Within LAK with a full core hole on r2SCAN geometries, an O atom (neighbours Zn at 1.95 Å (which has 4 O), Zn at 1.97 Å (4 O), Zn at 1.98 Å (4 O), Zn at 1.99 Å (4 O)) in Ga-Zn-O in the amorphous phase (Ga:Zn at. ratio 1:5) (defect-free, quenched sample 4, 1 eV broadening, energy scale calibrated to ZnO's measured peak) (remark: not checked against measurements; a learned potential made the glass) is found to have a peak cross-section of the O K-edge absorption (1st of 4 peaks) of 0.98 Mb, a peak cross-section of the O K-edge absorption (2nd of 4 peaks) of 0.95 Mb, a peak cross-section of the O K-edge absorption (3rd of 4 peaks) of 0.39 Mb and a peak cross-section of the O K-edge absorption (4th of 4 peaks) of 0.42 Mb.

Within r2SCAN with a full core hole, an O atom (neighbours Ga at 1.86 Å (which has 4 O), Ga at 1.89 Å (6 O), In at 2.17 Å (6 O)) in In-Ga-O in the amorphous phase (In:Ga at. ratio 2:1) (defect-free, quenched sample 8, 1 eV broadening, energy scale calibrated to ZnO's measured peak) (remark: not checked against measurements; a learned potential made the glass) is found to have a peak cross-section of the O K-edge absorption (1st of 2 peaks) of 1.21 Mb and a peak cross-section of the O K-edge absorption (2nd of 2 peaks) of 0.82 Mb.

An O atom (neighbours Ga at 1.83 Å (which has 4 O), Ga at 1.96 Å (5 O), In at 2.10 Å (6 O)) in low-density amorphous InGaZnO4 (4.75 g/cm³) (defect-free, quenched sample 6, 1 eV broadening, energy scale calibrated to ZnO's measured peak) was studied in r2SCAN with a full core hole (remark: not checked against measurements; a learned potential made the glass), where its peak cross-section of the O K-edge absorption (1st of 3 peaks) equals 0.94 Mb, its peak cross-section of the O K-edge absorption (2nd of 3 peaks) equals 0.95 Mb and its peak cross-section of the O K-edge absorption (3rd of 3 peaks) equals 0.78 Mb.

Within LAK with a full core hole on r2SCAN geometries, an O atom (neighbours Ga at 1.84 Å (which has 4 O), Ga at 1.88 Å (5 O), Ga at 2.07 Å (5 O)) in In-Ga-O in the amorphous phase (In:Ga at. ratio 1:5) (defect-free, quenched sample 1, 1 eV broadening, energy scale calibrated to ZnO's measured peak) (remark: not checked against measurements; a learned potential made the glass) is found to have a peak cross-section of the O K-edge absorption (1st of 5 peaks) of 1.14 Mb, a peak cross-section of the O K-edge absorption (2nd of 5 peaks) of 1.01 Mb, a peak cross-section of the O K-edge absorption (3rd of 5 peaks) of 0.73 Mb, a peak cross-section of the O K-edge absorption (4th of 5 peaks) of 0.46 Mb and a peak cross-section of the O K-edge absorption (5th of 5 peaks) of 0.45 Mb.